Simulation summary

When α-Sn (space group Fd-3m) is calculated with LDA, the density of states within about 0.2 eV of the Fermi energy is 0.059 states/eV per atom.

We ran PBE on Ba2TiTaO6 (space group P4/mmm) (+3.38% shear strain between [100] and [001]) and found that its density of states within about 0.2 eV of the Fermi energy is 0.236 states/eV per atom, its strain energy per atom is 4.638 meV/atom and its shear stress σs is 3.271 GPa.

When Re3V3Pt2 (space group P-6m2, no. 187) (lattice parameters set to Re3Mn3Pt2 values) is calculated with revTPSS, the density of states within about 0.2 eV of the Fermi energy is 1.082 states/eV per atom.

We ran revTPSS on BaPbO2S (space group P4/mmm, no. 123) (pressurized to 4.5 GPa) (remark: doubtful) and found that its density of states within about 0.2 eV of the Fermi energy is 0.212 states/eV per atom.